Simulation summary

- Ba2Pd6ZnAs in #12: r²SCAN quadrupole coupling size (Zn) 34.4 MHz, highest NQR line (Zn) 10.2 MHz, field gradient Vzz (As) -5.88 ×10²¹ V/m², field gradient's asymmetry (As) 0.07, quadrupole coupling size (As) 44.2 MHz, highest NQR line (As) 22.1 MHz
- Ca2LaNbO6 in P21/c: r²SCAN quadrupole coupling size (La) 81.0 MHz, highest NQR line (La) 16.5 MHz, field gradient Vzz (Nb) -4.20 ×10²¹ V/m², field gradient's asymmetry (Nb) 0.73, quadrupole coupling size (Nb) 32.5 MHz, highest NQR line (Nb) 5.17 MHz